Calculated properties

At the r²SCAN+D3(BJ) level, I substituting for S (site 2 of 3) in NaScP2S6 (Fdd2) (1 in 24) shows a substitutional energy of 1.1 eV. At the GGA-PBEsol level, arsenic-site germanium (site 3 of 7) in monoclinic In4GaAl2As7 (Cm) (1 out of 21) shows a substitutional energy of 1.3 eV.